Simulation summary

Q: What does RPBE give for Ti substituting for Mo at the coincidence interface of tetragonal MoSi2(110) with Ti-terminated TiN(111) (0.71 nm² of interface per solute atom, surface cell ratio 4:9, relative rotation 0.1°, residual TiN strain 0.9% / 0.6%) (remark: not checked against measurements; an idealized interface, with no sites tried inside the TiN)?
A: The segregation energy from a substitutional site in bulk MoSi2 (negative if bound) (most stable site) is -0.17 eV.